DFT results

1. ordered AlSb0.125As0.875 (F-43m, no. 216), Li interstitial, alloy with an ordered atomic arrangement: HSE d_min(Li–As), q = +1 2.48 angstrom
2. titanium disilicide (TiSi2) (Cmcm, no. 63), solute Ir atoms, Δμ_i ≤ 0 and vacancy E_f ≥ 0 as the only bounds on the rich limits, no limits from other compounds: RPBE on r²SCAN geometries (remark: not checked against measurements) equilibrium E_a for interstitial diffusion from the ground-state site, Ti-rich 4.91 eV, equilibrium E_a for interstitial diffusion from the ground-state site, Si-rich 4.22 eV
3. V_O + N near the Al2O3/Al0.25Ga0.75N(0001) interface, 0.8 Å deep in a-Al2O3 on Ga-face Al0.25Ga0.75N (0001), interface 1: HSE (remark: one site in one model; the glass itself may hold the carrier; a lower electronic state wasn't relaxed; this method missed its lab check) trap energy E_T − E_V for the +3/+2 transition, with respect to the Al0.25Ga0.75N valence band 0.30 eV
4. grain-boundary diffusion of Ti along the Σ11 (332)[1-10] symmetric tilt boundary of fcc Al: RPBE (remark: the same calculation in r2SCAN missed its lab check) Q along [1-10] (formation + migration) 1.31 eV, Q along [11-3] (formation + migration) 1.90 eV
5. 2H-aluminum nitride, Hf-H pair (Hf_Al–H_i), charge -1, spin 1/2, about C1 symmetry, nucleus: Al with 4 N at 1.87 to 1.92 Å, 2.97 Å from the atom with the most spin: PBEsol on HSE06 geometries ²⁷Al quadrupolar coupling constant -1.94 MHz, Voronoi spin population of the atom 0.103 electrons
6. zinc-blende GaAs (F-43m), As on Ga's site next to C on As's site, in its lowest form at each charge: HSE relaxation volume in charge state 0 -21.6 Å3, biaxial strain coefficient of the formation energy, (001) plane, tensile strain positive, charge state q = 0 112 meV/%, formation energy change per unit tensile strain under [110] uniaxial stress, defect charge 0 55 meV/%
7. F-terminated Ge(100)-(2×1) (one F per dimer atom), etch step (*Ge)2(*GeF)GeF + Cl2(g) → (*Ge)2GeClF + *GeClF (Cl2 breaking the Ge-Ge dimer bond), periodic slab with a lateral area of 1.28 nm²: r²SCAN+rVV10 d(Ge–Cl), shorter of the two new bonds, product 2.12 angstrom, Ge-Cl bond length formed in the reaction, product geometry, longer of two 2.12 angstrom
8. Pt(111)/wz-AlN(0001)/Pt(111) heterostructure under short-circuit conditions, 8 cation planes thick, fcc Pt strained to fit the film, single domain, with 1/3 F added for each outermost cation at its top interface, at the bottom electrode: RPBE on r²SCAN+rVV10 geometries (remark: the same calculation in r2SCAN+rVV10 missed its lab check; an electrode reconstructed; an interface reacted; includes any change in the interface's bonding) ΔΦ_B for electrons (P away from electrode − P toward electrode) -0.08 eV
9. amorphous Ga-Zn-O with Ga:Zn = 1:2, O atom (bonded to 2 Ga and 1 Zn; 3.45 Å from the defect) at an O vacancy with one H 4.0 Å away (charge -1; as H on metal; the missing O was bonded to 1 Ga and 2 Zn; the metals nearest to the vacant site are Zn at 1.4 Å, Zn at 1.7 Å, Ga at 2.1 Å, Ga at 3.1 Å and Zn at 3.2 Å): r²SCAN (remark: such values missed their lab check; a learned potential made the glass; metals trap two of the electrons, and in HSE06 such forms are almost never as stable as charge +1) ¹⁷O QCC (C_Q) 5.32 MHz, quadrupolar asymmetry 0.56
10. non-crystalline In–Ga–Zn oxide with [In]:[Ga]:[Zn] = 3:1:1, In atom (with a share of the trapped electrons; neighbours O at 2.09, 2.12 and 2.22 Å; nearest metal Ga at 2.74 Å; 1.74 Å from the defect) at an O vacancy with one H 3.6 Å away (charge -1; as H on metal; the missing O was bonded to 3 In; the metals nearest to the vacant site are Ga at 1.7 Å, In at 1.7 Å, In at 2.3 Å, In at 3.1 Å and In at 3.1 Å): LAK on r²SCAN geometries (remark: such values missed their lab check, which had only other elements; a learned potential made the glass; it may ionize in a larger cell; metals trap two of the electrons, and in HSE06 such forms are almost never as stable as charge +1; the sign means little, as η is near 1) QCC C_Q for In-115 299 MHz, quadrupolar asymmetry 1
11. gas-phase protolysis Nb((CH3)3CN)(N(CH3)2)3 + N2H4 → Nb((CH3)3CN)(N(CH3)2)2(NH2NH) + HN(CH3)2: transition-state theory with Eckart tunneling on ωB97M-V//ωB97X-D3(BJ) (remark: this method missed its lab check on rates) log10 P_rxn (per collision, T = 100 °C, high-pressure limit) -7.7, log10 P_rxn (per collision, T = 200 °C, high-pressure limit) -7.4, log10 P_rxn (per collision, T = 300 °C, high-pressure limit) -7.2, log10 P_rxn (per collision, T = 400 °C, high-pressure limit) -7.0
12. hydroxylated cubic bixbyite In2O3(111) (3.4 bridging OH/nm²), N atom (in C4H13N2Si; bonded to 2 C and Si, and to In of the surface) of the adsorbed product of the step O-H* + SiH(NMe2)3 → O-SiH(NMe2)2* + HNMe2, surface coverage 0.56 nm⁻²: HSE06 ΔSCF on r²SCAN+rVV10 geometries (remark: its lab check passed, but had no case like this; the product may have lower forms) N 1s binding energy (referenced to the vacuum level of the adsorbate-free surface, calibrated to one measured line) 403.52 eV